{"compound": "Hf4S4Te3Se", "system": "isolated sheet, at the lattice parameters of Ti4S4Te3Se", "method": "PBEsol", "density of electronic states g(E) within roughly 0.2 eV on either side of the Fermi level [states/eV per atom]": 0.275}